## Y3InO6 [R-3], Gd on Y's site, in the growth that favours it most
r2SCAN with HSE06 band edges results
remark: further charges may be stable
formation energy at the VBM for charge state 0: 0.07 eV